Relaxed structures from a DFT study of S on P's site at the perfect screw dislocation in InP (F-43m)

They can include metastable forms and reference structures, such as a clean host or a free molecule. Learned potentials proposed many of the starting structures, and made any amorphous part.

The defect in the dipole's cell (In288P287S, net moment 1 μB), relaxed in r2SCAN:
576
Lattice="22.1075 -20.4519 2.0873 21.4886 20.4519 -2.0897 0 0 16.707" pbc="T T T"
In 31.321 10.64 -1.017
P 14.399 9.723 -0.808
P 28.897 9.842 -0.793
In 14.393 7.166 -0.711
P 26.495 6.424 -0.601
P 21.651 9.803 -0.57
In 16.806 10.589 -0.641
In 24.059 10.677 -0.611
P 16.807 13.146 -0.609
In 26.462 14.112 -0.635
P 19.253 6.372 -0.546
In 21.659 7.246 -0.523
P 24.053 13.235 -0.538
In 19.21 14.022 -0.51
In 19.282 3.82 -0.386
P 19.189 16.576 -0.347
In 21.587 17.464 -0.322
In 35.238 0.357 -0.019
In 42.365 0.417 0.026
P 21.493 20.009 -0.023
In 6.022 0.499 0.109
P 26.754 -3.799 0.403
In 14.698 -3.078 0.411
In 31.282 0.567 0.444
P 5.917 3.038 0.417
In 29.162 -2.917 0.507
In 37.422 3.756 0.468
P 12.347 -4.049 0.739
P 35.016 2.852 0.674
In 8.326 3.849 0.678
In 12.285 -6.567 0.822
P 8.33 6.416 0.78
P 31.635 -7.207 0.85
In 32.555 7.226 0.925
P 10.751 9.776 1.01
P 32.552 9.789 1.035
In 10.748 7.211 1.127
P 9.838 -7.252 1.188
In 34.038 -6.376 1.232
In 13.177 10.579 1.243
P 34.005 -3.786 1.326
In 30.133 3.965 1.334
P 30.116 6.498 1.258
In 27.692 10.705 1.323
P 13.231 2.887 1.375
P 15.619 6.332 1.411
P 27.696 13.268 1.416
P 11.15 -0.616 1.52
In 18.027 7.199 1.525
In 25.282 7.281 1.488
P 18.023 9.756 1.462
P 25.28 9.84 1.465
In 20.43 10.63 1.52
In 15.592 13.986 1.473
P 4.945 -3.782 1.646
In 36.444 -3.058 1.649
In 7.343 -2.876 1.566
P 27.749 3.015 1.636
In 15.628 3.774 1.577
P 22.875 6.405 1.572
P 20.422 13.186 1.575
In 22.827 14.063 1.569
P 20.494 2.965 1.733
In 22.893 3.849 1.724
P 22.796 16.616 1.746
In 13.459 0.379 2
In 27.716 0.449 1.963
P 18.198 -0.469 2.106
P 36.332 -0.518 2.093
P 25.34 -0.417 2.056
In 20.589 0.42 2.051
In 38.744 0.386 2.127
In 2.382 0.457 2.084
P 7.238 -0.355 2.173
P 20.806 -17.486 2.409
In 23.207 -16.599 2.415
P 23.101 -3.838 2.385
In 18.282 -3.018 2.381
In 25.502 -2.953 2.438
P 15.884 -3.896 2.525
P 38.662 2.926 2.519
In 4.718 3.877 2.523
P 23.182 -14.044 2.566
In 18.332 -13.26 2.611
In 25.59 -13.174 2.644
In 20.737 -9.825 2.614
P 20.729 -7.267 2.557
In 23.135 -6.391 2.563
P 15.921 -14.133 2.721
P 18.328 -10.7 2.67
P 25.591 -10.613 2.669
P 28.007 -7.176 2.717
In 15.894 -6.451 2.666
P 30.46 -3.748 2.701
In 11.038 -3.021 2.698
In 27.999 -9.736 2.81
P 9.553 3.122 2.837
In 13.487 -9.859 2.889
P 13.49 -7.305 2.924
In 30.429 -6.325 2.898
In 33.786 3.791 2.866
P 33.784 6.356 2.967
In 9.485 0.587 3.089
In 31.331 10.672 3.159
P 35.294 -7.318 3.292
In 8.627 -6.331 3.32
In 31.241 0.648 3.297
P 11.985 6.341 3.265
P 31.343 3.183 3.436
In 11.989 3.77 3.389
In 28.897 7.31 3.381
P 14.392 9.743 3.372
P 28.905 9.866 3.393
P 8.664 -3.757 3.518
In 32.837 -3.007 3.499
In 14.398 7.184 3.469
In 16.804 10.594 3.538
In 26.459 14.101 3.535
P 19.243 6.355 3.632
P 26.494 6.441 3.573
P 21.647 9.794 3.607
In 24.055 10.669 3.566
P 16.803 13.151 3.571
P 24.051 13.226 3.638
P 37.696 -3.913 3.707
P 16.852 2.917 3.716
In 26.514 3.884 3.699
In 21.649 7.236 3.652
In 19.208 14.025 3.671
In 40.091 -3.026 3.844
In 3.706 -2.948 3.78
P 24.113 3.007 3.826
In 19.26 3.798 3.794
P 19.183 16.58 3.837
In 21.58 17.469 3.862
P 40.026 -0.478 4.145
P 28.996 -0.355 4.08
In 16.892 0.38 4.131
In 24.173 0.461 4.125
P 14.455 -0.49 4.247
P 3.536 -0.414 4.163
P 21.8 -0.445 4.151
In 42.41 0.419 4.179
In 5.908 0.456 4.248
P 21.482 20.015 4.174
In 35.268 0.392 4.279
P 24.425 -17.449 4.484
In 19.58 -16.647 4.524
P 19.495 -3.875 4.478
In 21.892 -2.99 4.453
In 19.52 -6.429 4.642
P 26.738 -3.784 4.576
In 14.634 -3.035 4.587
P 5.943 3.018 4.596
P 19.556 -14.089 4.683
P 26.802 -14.02 4.738
In 21.963 -13.211 4.661
P 21.957 -10.652 4.705
In 24.367 -9.779 4.744
P 17.117 -7.302 4.739
P 24.36 -7.22 4.672
In 29.137 -2.88 4.659
P 32.955 -0.61 4.728
In 37.442 3.782 4.659
In 14.715 -13.277 4.845
In 17.122 -9.858 4.773
In 26.769 -6.344 4.771
In 29.21 -13.17 4.923
P 14.716 -10.724 4.934
P 29.21 -10.615 4.915
P 12.194 -3.778 4.889
P 35.04 2.901 4.866
In 8.326 3.961 4.899
P 31.639 -7.253 5.027
In 12.232 -6.371 4.991
P 8.315 6.493 4.971
In 31.632 -9.812 5.146
In 32.543 7.227 5.101
P 10.754 9.78 5.19
P 32.548 9.79 5.207
In 10.755 7.22 5.301
P 9.833 -7.213 5.369
In 34.087 -6.567 5.387
P 34.153 -4.045 5.446
P 30.112 6.474 5.451
In 13.181 10.569 5.451
In 27.678 10.711 5.501
P 13.213 2.825 5.589
In 30.092 3.923 5.554
P 15.609 6.312 5.59
P 18.02 9.75 5.638
P 25.273 9.835 5.644
P 27.677 13.264 5.598
In 7.366 -2.921 5.718
P 22.869 6.406 5.748
In 18.02 7.189 5.704
In 25.274 7.276 5.667
In 20.429 10.627 5.697
In 15.592 13.98 5.661
In 22.833 14.067 5.745
P 4.953 -3.797 5.817
In 36.504 -3.083 5.813
P 27.703 3.051 5.812
In 15.614 3.746 5.768
P 20.426 13.186 5.752
P 20.494 2.964 5.906
In 22.893 3.852 5.897
P 22.809 16.623 5.92
In 9.46 0.551 6.042
In 27.761 0.509 6.112
P 18.189 -0.482 6.202
P 36.57 -0.546 6.219
P 25.378 -0.399 6.237
In 20.57 0.417 6.19
P 7.12 -0.415 6.302
In 38.903 0.396 6.288
In 2.382 0.456 6.301
In 13.355 0.343 6.435
In 18.267 -3.026 6.541
P 20.809 -17.489 6.584
In 23.208 -16.605 6.588
P 23.107 -3.83 6.571
In 25.506 -2.938 6.622
P 23.184 -14.05 6.741
P 20.731 -7.261 6.741
In 23.138 -6.386 6.744
P 15.871 -3.91 6.657
P 38.689 2.923 6.692
In 4.715 3.875 6.675
In 18.34 -13.247 6.791
In 25.59 -13.178 6.822
P 25.582 -10.621 6.844
In 20.741 -9.818 6.795
In 15.891 -6.464 6.825
P 30.405 -3.81 6.831
P 15.931 -14.112 6.912
P 18.333 -10.689 6.856
P 27.987 -7.21 6.885
In 13.482 -9.861 7.027
In 27.995 -9.768 6.981
P 13.478 -7.305 7.021
P 32.951 -0.624 6.984
P 9.542 2.986 6.968
In 33.749 3.787 7.041
In 30.404 -6.372 7.059
In 11.043 -3.128 7.131
P 33.766 6.353 7.143
In 31.321 10.65 7.34
In 32.836 -3.155 7.407
P 11.97 6.338 7.441
P 35.296 -7.334 7.523
In 8.607 -6.35 7.513
In 11.941 3.773 7.543
In 28.879 7.327 7.545
P 11.15 -0.613 7.612
P 31.326 3.052 7.593
In 14.393 7.164 7.65
P 14.398 9.721 7.559
P 28.891 9.872 7.567
P 8.614 -3.792 7.733
In 16.806 10.587 7.718
In 24.06 10.677 7.746
In 26.463 14.11 7.722
P 19.254 6.372 7.811
P 26.485 6.439 7.754
In 21.66 7.246 7.834
P 21.652 9.803 7.787
P 16.806 13.144 7.754
P 24.053 13.235 7.819
In 19.209 14.021 7.848
P 37.691 -3.92 7.912
P 16.887 2.931 7.899
In 26.495 3.884 7.907
In 40.082 -3.029 8.033
In 3.721 -2.936 7.952
P 24.097 3.005 8.007
In 19.283 3.82 7.971
P 19.187 16.574 8.017
In 21.584 17.462 8.037
In 35.158 0.33 8.186
P 3.624 -0.398 8.349
P 21.751 -0.439 8.322
P 28.863 -0.439 8.256
In 17.102 0.403 8.307
In 24.137 0.456 8.281
P 21.492 20.007 8.346
P 14.77 -0.534 8.4
P 40.017 -0.486 8.376
In 42.391 0.418 8.385
In 31.17 0.604 8.366
In 6.024 0.498 8.466
In 21.875 -2.985 8.628
P 24.42 -17.448 8.665
In 19.596 -16.636 8.704
P 19.474 -3.868 8.653
P 26.734 -3.808 8.75
In 21.969 -13.211 8.836
P 24.355 -7.23 8.85
In 19.507 -6.424 8.82
In 14.7 -3.075 8.766
In 29.147 -2.952 8.842
P 5.918 3.037 8.773
In 37.408 3.742 8.816
P 19.563 -14.084 8.86
P 26.804 -14.02 8.916
P 21.958 -10.655 8.882
In 24.366 -9.786 8.923
P 17.099 -7.293 8.919
In 26.764 -6.363 8.945
In 14.697 -13.259 9.025
In 17.106 -9.852 8.953
P 35.003 2.822 8.999
In 8.327 3.849 9.033
In 29.207 -13.152 9.133
P 14.689 -10.695 9.111
P 29.211 -10.6 9.104
P 12.349 -4.046 9.093
P 8.33 6.416 9.136
P 31.632 -7.24 9.199
In 12.287 -6.563 9.177
In 31.639 -9.803 9.326
In 32.554 7.232 9.285
P 10.751 9.778 9.37
P 32.552 9.793 9.39
P 9.839 -7.244 9.543
In 10.748 7.213 9.483
In 34.047 -6.44 9.552
P 34.053 -3.872 9.573
P 30.108 6.518 9.609
In 13.172 10.594 9.608
P 13.231 2.889 9.732
In 30.105 3.991 9.684
In 27.691 10.708 9.693
P 15.618 6.335 9.772
P 18.022 9.758 9.821
P 25.28 9.842 9.824
P 27.697 13.27 9.777
In 15.579 14.003 9.824
In 7.343 -2.876 9.922
P 11.15 -0.614 9.875
In 15.629 3.777 9.935
P 22.876 6.405 9.93
In 18.027 7.2 9.883
In 25.281 7.284 9.852
In 20.429 10.631 9.876
P 20.42 13.187 9.934
In 22.825 14.063 9.926
P 4.945 -3.783 10.003
In 36.455 -3.033 9.976
P 27.732 3.02 9.976
P 20.496 2.964 10.092
In 22.895 3.849 10.088
P 22.793 16.615 10.105
P 36.3 -0.497 10.341
In 27.668 0.457 10.315
P 25.307 -0.424 10.405
In 13.459 0.381 10.356
In 20.591 0.42 10.418
In 38.716 0.378 10.441
In 2.381 0.456 10.446
P 18.2 -0.469 10.466
P 7.239 -0.355 10.53
P 23.1 -3.84 10.74
In 18.283 -3.018 10.738
P 20.81 -17.487 10.768
In 23.209 -16.6 10.772
In 25.502 -2.957 10.797
P 23.18 -14.046 10.921
P 20.726 -7.27 10.912
In 23.132 -6.393 10.919
P 15.884 -3.896 10.88
P 38.648 2.917 10.868
In 4.719 3.879 10.878
In 18.327 -13.265 10.965
In 25.588 -13.179 10.999
P 18.326 -10.704 11.025
P 25.584 -10.621 11.024
In 20.734 -9.828 10.969
In 15.895 -6.451 11.021
P 30.432 -3.803 11.011
P 15.916 -14.143 11.072
P 27.99 -7.196 11.067
In 11.039 -3.019 11.053
In 13.487 -9.858 11.245
In 27.991 -9.751 11.163
In 30.411 -6.361 11.241
P 9.554 3.125 11.193
In 33.78 3.763 11.194
P 13.49 -7.304 11.279
In 31.208 0.623 11.316
P 33.78 6.335 11.314
In 9.486 0.589 11.444
In 31.331 10.666 11.519
In 32.84 -3.067 11.65
P 11.985 6.347 11.623
P 35.279 -7.3 11.662
In 8.629 -6.33 11.678
P 31.339 3.125 11.722
In 11.989 3.775 11.745
P 14.385 9.761 11.736
In 14.395 7.197 11.827
In 28.908 7.289 11.757
P 28.909 9.849 11.756
P 8.665 -3.756 11.874
P 26.499 6.436 11.932
In 16.8 10.606 11.892
In 24.055 10.668 11.924
P 16.791 13.165 11.925
In 26.459 14.101 11.893
P 19.244 6.355 11.988
In 21.65 7.236 12.009
P 21.647 9.793 11.963
P 24.051 13.225 11.993
In 19.199 14.033 12.025
P 37.67 -3.893 12.061
In 3.704 -2.949 12.137
P 16.854 2.916 12.071
In 26.524 3.879 12.06
In 40.07 -3.019 12.198
P 24.123 3.002 12.186
In 19.262 3.798 12.151
P 19.166 16.589 12.193
In 21.568 17.471 12.216
P 29.023 -0.347 12.363
P 32.908 -0.706 12.488
P 39.979 -0.471 12.491
P 3.536 -0.415 12.523
P 21.814 -0.444 12.515
In 16.893 0.379 12.489
In 42.374 0.417 12.534
In 24.194 0.456 12.502
P 21.462 20.017 12.526
P 14.455 -0.49 12.602
In 35.183 0.348 12.564
In 5.908 0.457 12.605
P 24.426 -17.45 12.841
P 19.5 -3.876 12.834
In 21.898 -2.99 12.811
In 19.567 -16.651 12.876
P 26.763 -3.777 12.925
In 14.634 -3.036 12.942
P 19.551 -14.093 13.037
In 21.959 -13.212 13.016
P 24.364 -7.217 13.026
In 19.52 -6.43 12.998
In 29.171 -2.862 12.977
P 5.944 3.02 12.951
In 37.408 3.76 13.009
P 26.804 -14.018 13.093
P 21.956 -10.653 13.06
In 17.119 -9.862 13.128
In 24.367 -9.777 13.099
P 17.117 -7.306 13.093
In 26.775 -6.337 13.123
In 14.708 -13.288 13.197
P 12.194 -3.78 13.243
P 35.009 2.865 13.206
In 29.212 -13.165 13.278
P 14.714 -10.733 13.287
P 29.213 -10.609 13.269
In 12.231 -6.374 13.346
In 8.327 3.966 13.254
P 8.318 6.499 13.326
P 31.64 -7.235 13.381
In 31.634 -9.795 13.502
In 32.547 7.201 13.456
P 10.753 9.797 13.547
P 32.547 9.768 13.56
P 9.834 -7.218 13.725
In 10.756 7.233 13.657
In 34.077 -6.492 13.751
P 34.094 -3.958 13.773
P 30.134 6.388 13.803
In 13.171 10.61 13.808
P 13.213 2.825 13.942
In 30.14 3.81 13.922
P 15.61 6.312 13.94
In 27.681 10.702 13.859
In 25.279 7.27 14.026
P 18.019 9.753 13.987
P 25.275 9.829 13.999
In 20.428 10.63 14.048
P 27.678 13.257 13.953
In 15.581 13.997 14.015
In 7.366 -2.922 14.072
In 15.613 3.747 14.119
P 22.872 6.403 14.103
In 18.019 7.193 14.055
P 20.424 13.189 14.1
In 22.831 14.069 14.097
P 4.953 -3.798 14.172
In 36.463 -3.059 14.166
P 27.722 3.031 14.166
P 20.5 2.963 14.261
In 22.901 3.849 14.254
P 22.807 16.625 14.268
In 9.461 0.552 14.395
In 20.578 0.415 14.549
In 27.859 0.493 14.469
P 18.195 -0.483 14.558
P 36.467 -0.518 14.578
P 25.446 -0.394 14.596
In 38.829 0.384 14.635
P 7.122 -0.415 14.656
In 2.368 0.457 14.653
In 13.353 0.343 14.788
P 20.8 -17.489 14.936
In 23.201 -16.605 14.94
P 23.124 -3.826 14.926
In 18.268 -3.027 14.894
P 15.872 -3.913 15.011
In 25.529 -2.934 14.973
P 38.672 2.919 15.042
In 4.714 3.879 15.027
P 23.184 -14.048 15.094
In 18.33 -13.256 15.144
In 20.739 -9.82 15.15
P 20.736 -7.261 15.096
In 23.144 -6.383 15.099
In 25.592 -13.171 15.175
P 18.33 -10.695 15.21
P 25.59 -10.613 15.198
P 28.004 -7.187 15.239
In 15.889 -6.468 15.179
P 30.427 -3.752 15.193
P 15.922 -14.129 15.263
In 28.003 -9.75 15.334
P 9.543 2.987 15.321
In 13.479 -9.871 15.38
P 13.476 -7.313 15.375
In 30.42 -6.325 15.41
In 33.738 3.748 15.4
In 11.042 -3.13 15.484
P 33.768 6.325 15.5
In 32.85 -3.09 15.803
S 33.049 -0.562 15.784
P 11.97 6.34 15.791
P 35.272 -7.283 15.893
In 8.606 -6.353 15.867
In 11.941 3.774 15.895
In 28.899 7.288 15.885
P 11.149 -0.614 15.965
P 31.355 2.936 15.997
P 8.614 -3.795 16.086
P 16.886 2.929 16.249
P 37.664 -3.9 16.264
In 3.72 -2.934 16.303
In 26.516 3.867 16.264
In 40.063 -3.021 16.39
P 24.111 3 16.36
P 28.978 -0.411 16.637
In 24.173 0.451 16.631
P 39.978 -0.477 16.725
P 3.622 -0.396 16.695
P 21.776 -0.436 16.674
In 17.099 0.401 16.657
P 14.768 -0.537 16.751
P 24.417 -17.446 17.016
P 19.479 -3.867 17.005
In 21.882 -2.983 16.977
In 19.581 -16.64 17.054
P 19.56 -14.087 17.212
In 21.966 -13.211 17.188
P 21.962 -10.654 17.235
P 24.366 -7.224 17.203
In 19.508 -6.423 17.172
P 26.807 -14.015 17.269
In 17.104 -9.855 17.306
In 24.37 -9.781 17.276
P 17.099 -7.295 17.272
In 26.775 -6.353 17.299
In 14.692 -13.27 17.377
In 29.209 -13.142 17.486
P 14.688 -10.703 17.464
P 29.216 -10.586 17.457
In 31.642 -9.778 17.681
